Computed values

Task: estimate the transition-state theory on r2SCAN+rVV10 result for the reaction [C3H3N2]* + Ru(tmm)(CO)3 → [C3H3N2]Ru(tmm)(CO)2* + CO (Ru(tmm)(CO)3 = tricarbonyl(trimethylenemethane)ruthenium) at a full inhibitor layer of imidazole (bound by imidazole → C3H3N2* + ½ H2; 3.9 per nm²), less one molecule per cell, on TiN (100), bare (A = 1.78 nm², P = 10 Pa) (remark: not checked against measurements; an unconfirmed saddle; with estimated vibrations).
Answer: log10 of the net rate per site in s⁻¹, ignoring competing reactions (150 °C) -3.3, log10 of the net rate per site in s⁻¹, ignoring competing reactions (250 °C) -2.7 and log10 of the net rate per site in s⁻¹, ignoring competing reactions (350 °C) -2.6

Task: estimate the transition-state theory on HSE06-D3(BJ)//r2SCAN+rVV10 result for the reaction [C8H17O3P]H* + Hf(NMe2)4 → [C8H17O3P]Hf(NMe2)3* + HNMe2 (Hf(NMe2)4 = tetrakis(dimethylamido)hafnium) at a full inhibitor layer of octylphosphonic acid (bound by OctPO3H2 + OH* → PC8H17O3* + H* + H2O; 5.0 per nm²), less one molecule per cell, on amorphous HfO2 with 6.7 OH per nm² (1.19 nm² cell, gas at 10 Pa) (remark: not checked against measurements; from a constrained structure, not a true saddle; one patch of a glass that a learned potential made; the reference layer relaxed to a lower form; with estimated vibrations).
Answer: log10 of the rate constant of the reaction from the adsorbed state in s⁻¹ (250 °C) -39.4

Task: estimate the transition-state theory on HSE06-D3(BJ)//r2SCAN+rVV10 result for tetrakis(ethylmethylamido)hafnium adsorbed on NH2-terminated α-cristobalite SiO2(101) (4.9 NH2/nm²) (surface cell area 1.63 nm²) (remark: not checked against measurements; the slab has a lower form; the surface is metastable, as it has a lower form).
Answer: log10 of the rate constant of molecular desorption in s⁻¹ (150 °C) 11.2

Q: What does transition-state theory on optB88-vdW//r2SCAN+rVV10 give for the reaction MoO2(acac)2 → C10H13MoO6* + H* (by C-H scission; MoO2(acac)2 = bis(acetylacetonato)dioxomolybdenum) at a full inhibitor layer of acetylacetone (enol) (bound by Hacac → C5H7O2* + ½ H2; 2.7 per nm²) on bare tungsten(110) (A = 1.48 nm², P = 10 Pa) (remark: not checked against measurements; assumes that the H is carried off; with estimated vibrations)?
A: The log10 of the net rate per site in s⁻¹, ignoring competing reactions (150 °C) is -9.9, the log10 of the net rate per site in s⁻¹, ignoring competing reactions (250 °C) is -9.2 and the log10 of the net rate per site in s⁻¹, ignoring competing reactions (350 °C) is -8.6.